montroydite (mercury monoxide), ε_[010] = -0.8%, uniaxial by r2SCAN+D3(BJ) => longest distance from O to its first shell of neighbours 2.065 Å, mean transverse strain 0.169 %
AgAuBa4O6 in Cmcm, at a pressure of 20 GPa by DFT-r2SCAN => longest distance from O to its first shell of neighbours 2.078 Å, change in volume -16.25 %